ScWV4 (space group F-43m)
functional: optB88-vdW
formation enthalpy: 0.10 eV per atom

Ag3NbS2Se2 (space group Cmm2)
functional: DFT (PBEsol)
formation enthalpy: -0.44 eV per atom

AgPd2Sn (space group P4mm)
functional: PET-OMat-S (machine-learned potential)
formation enthalpy: -0.23 eV per atom

dehydroxylated pyrophyllite (Al2Si4O11) (space group P-1)
functional: SevenNet-0+D3(BJ) (machine-learned potential)
formation enthalpy: -2.90 eV per atom